{"formula": "interstitial H near the interface of amorphous Al2O3 on amorphous SiO2", "case": "1.5 Å into the amorphous Al2O3 from interface 1, bonded to 1 O at charge +1, bonded to 2 Al at charge -1", "xc": "HISS", "remark": "one site in one model; its depth differs with its charge; the same calculation in HSE06 missed its lab check", "ε(+1/-1) − E_VBM, a-Al2O3 [eV]": 4.48}
{"formula": "orthorhombic rhodium silicide RhSi", "sg": "Pnma, no. 62", "case": "Ga at the Si position (Ga_Si)", "xc": "optB86b-vdW on r²SCAN geometries", "remark": "not checked against measurements", "heat of solution of gallium (references: bulk Ga and bulk Si) [eV]": 0.62}
{"formula": "H3PO4-induced splitting of Ge(OH)3-OGe(OH)3 (GeO2 model cluster) at its Ge–O bond under aqueous conditions", "case": "6 additional explicit waters, etchant concentration 1 mol/L, associative mechanism, alternative to the lowest-energy path located", "xc": "ωB97M-V/C-PCM//B3LYP-D4", "remark": "this method missed its lab check; rough, as a constrained structure stands in for a saddle", "Gibbs free energy barrier at 25 °C (largest rise from the reactants or any preceding minimum) [kJ/mol]": 66.6}
{"formula": "amorphous InGaZnO_x (In/Ga/Zn molar ratio 2/1/3)", "case": "O atom (bonded to 2 In and 1 Zn at 1.96 to 2.15 Å), quenched structure 7, no defects", "xc": "DFT-r2SCAN", "remark": "such values missed their lab check; a learned potential made the glass", "¹⁷O NMR quadrupolar coupling parameter C_Q [MHz]": 3.61, "quadrupolar asymmetry parameter η_Q": 0.59}
{"formula": "amorphous InGaO_x (In/Ga = 1/2)", "case": "O atom (bonded to 1 In and 2 Ga; to 3 Ga without the defect; 3.64 Å from the defect) at interstitial H (charge -1; as a hydroxyl; nearest metals Ga at 2.4 Å, In at 2.6 Å, Ga at 2.7 Å, Ga at 2.8 Å and Ga at 3.1 Å)", "xc": "DFT-r2SCAN", "remark": "not checked against measurements; a learned potential made the glass; metals trap two of the electrons, and in HSE06 such forms are almost never as stable as charge +1; includes a lasting rearrangement of the glass; without the cell's charged background, about 0.2 eV higher per unit of positive charge; with the core hole its sign may differ", "initial-state ΔBE(O 1s) vs. the O mean in the defect-free film [eV]": -0.32, "defect-induced initial-state shift in the O 1s binding energy of the same atom [eV]": -0.37}
{"formula": "the reaction SiN(C(CH3)(NCH3))(CH3)* → Me-amd* + Si* on Co/Si-terminated CoSi2(110)", "case": "Me-amd: N,N'-dimethylacetamidinate", "xc": "harmonic transition-state theory on rev-vdW-DF2", "remark": "this method missed its lab check on barriers", "200 °C forward rate constant, log10(k/s⁻¹)": 5.1, "300 °C forward rate constant, log10(k/s⁻¹)": 6.3, "400 °C forward rate constant, log10(k/s⁻¹)": 7.1, "log10 of the reverse reaction rate per site in s⁻¹ at unit coverages and 300 °C": 8.2}
{"formula": "Ti", "sg": "P63/mmc", "case": "free-standing 0.42 nm diameter [10-10] nanowire, 4 atoms per repeat", "xc": "DFT-r2SCAN", "remark": "magnetic here, unlike the bulk, perhaps spuriously", "average change in bond distances from the unrelaxed bulk cut to the optimized geometry [%]": -2.6, "largest center-to-center distance between atoms across the nanowire [Å]": 2.3}
{"formula": "non-crystalline Hf2Si2O5N2", "case": "reaction Si-O + HCl → Si-Cl + H-O of one molecule with one Si-O bond, at one 1.6 Å bond picked for a low transition state and for a low product, with the attacked Si bonded to 3 O and 1 N, and the leaving O to 1 Si and 1 Hf at an angle of 137° to the bond", "xc": "PBE0-D3(BJ) on r²SCAN+rVV10 geometries", "remark": "a learned potential made the glass; the attacked bond doesn't fully break", "calculated Γ-point band gap of the product supercell [eV]": 4.95}
{"formula": "bare amorphous HfO2", "case": "Cl atom (in Cl3Hf; bonded to Hf; Cl-Hf 2.34 Å) of reacted HfCl4 (split into Cl3Hf (on Hf and O) and Cl (on Hf)), coverage 0.84 per nm²", "xc": "r²SCAN+rVV10", "remark": "one small patch, and a learned potential made the glass; other products may be lower", "Δz above the uppermost heavy atom of the adsorbate-free surface [Å]": 1.3}
{"formula": "otherwise H-covered diamond(001)-2×1", "case": "reaction NH3(g) → NH2* + H* (dissociative adsorption) at the two atoms of one dimer (bare C and bare C), 1.01 nm² cell", "xc": "ωB97M-V//r²SCAN+rVV10 with a CCSD(T) cluster correction", "remark": "r2SCAN+rVV10 missed its lab check on barriers", "surface reaction barrier from the adsorbed reactant, E_act [eV]": 0.79, "transition state energy with respect to the isolated reactants [eV]": 0.56, "reverse reaction barrier [eV]": 3.39}
{"formula": "cubic indium aluminum arsenide In3AlAs4", "sg": "P-43m, no. 215", "case": "Mn at the In position (Mn_In), ordered alloy, chemical potentials referenced to the elemental phases", "xc": "r²SCAN+rVV10 with HSE06 band edges", "remark": "not checked against measurements", "formation energy (E_F = E_g/2) [eV]": 0.59, "favored charge state for the Fermi level at the gap center [e]": -1}
{"formula": "Si(100)(2×1) with 0.5 ML NH2 and 0.5 ML H paired on each dimer, with NH2 confined to one side of the row", "case": "C atom (bonded to 2 H, C and Al; one of 3 alike) of intact adsorbed AlEt3, adsorbed at a surface density of 0.85 × 10¹⁴ per cm²", "xc": "PBEsol ΔSCF on r²SCAN+rVV10 geometries", "remark": "not checked against measurements", "C 1s binding energy shift relative to C bonded to 2 H, C and Al in gas-phase triethylaluminum [eV]": -2.12}